| Compound | Case | Functional | Remark | Energy change on moving the solute from a substitutional site in bulk MoSi2 to the segregation site [eV] |
|---|---|---|---|---|
| Al_Si at the (114)[1-10] symmetric tilt grain boundary in C11b MoSi2 | Si substitutional site, 1.6 Å off the boundary plane, 1 solute/0.81 nm² | r²SCAN | not checked against measurements | 0.06 |